DFT results

Formula  Symmetry  System  Method  Remark  Result
hexagonal V2N  -  Y as a dilute alloying solute  r2SCAN  -  heat of solution of Y on V's site 1.78 eV; heat of solution of Y on V's site at saturation 3.02 eV; change of volume by one atom of Y on V's site 11.4 Å³; binding energy of Y on V's site with a vacancy 0.55 eV
orthorhombic Lu7Ru2S2  Imm2  -  r2SCAN  the magnetic order is undecided  net moment 0.07 μB per atom